{"formula": "BaSrCa2Si2", "sg": "Pmn21", "xc": "TPSS", "electron effective mass m* [m0]": 0.21}
{"formula": "YMg5", "sg": "P6/mmm", "xc": "HSE06", "V/N [A^3/atom]": 25}